First-principles data

| Formula | System | Functional | Remark | Vertical level above valence band of GaN (charge 0 to +1) [eV] | Relaxation energy after the vertical transition (charge 0 to +1) [eV] | Mass-weighted displacement ΔQ between the charge states (+1/0) [amu^½ Å] |
|---|---|---|---|---|---|---|
| an N vacancy near the interface of HfO2 on GaN(0001) | 1.5 Å into the GaN from interface 1, the Ga face, (0001), of GaN against HfO2, at a site bonded to 4 Ga | HSE | one site in one model; one charge is only metastable; the defect moves or rebonds away from this site; includes a wider rearrangement of the stack; this method missed its lab check; includes rebonding | 1.77 | 2.94 | 23.3 |